According to PBEsol, interstitial S at the 1/2⟨111⟩ screw dislocation in Nb [Im-3m] (Burgers vector 1/2⟨111⟩, line along ⟨111⟩, one defect per 8.5 Å of line) has a shortest interatomic distance to S at the core of 2.33 Å, a Löwdin Q(S), core site of 0.16 e, a distance from the dislocation core center to the most stable site of 1.3 Å and a ΔV/V (Voronoi) of its most favorable site in the clean core of 2.1 %.